Calculated properties

adatom of O on the Se face of free-standing Janus 2H-MoSSe monolayer | HSE06 (remark: such values missed their lab check) | ε(0/-) − Ev: 2.48 eV | Ec − ε(0/-): -0.37 eV | (0/-1) charge transition level relative to the vacuum level: -3.59 eV
4H-SiC in P63mc, Sc on C's site, on the 2b site with 4 Si neighbours at a mean 1.88 Å | HSE06 (remark: less sure for a partly filled d or f shell; a lower state may be missing; the host's gap may be too narrow; not checked against measurements) | ε(3+/2+) − Ev: 0.50 eV | Ec − ε(3+/2+): 2.64 eV | ε(2+/+) − Ev: 0.95 eV | Ec − ε(2+/+): 2.19 eV